Calculated properties

According to DFT (r2SCAN), Tl2V8O21 (C2/m) has a hole effective mass along b of 1.6 m₀ and an effective mass of holes at 5° to the bc-plane normal of 24 m₀.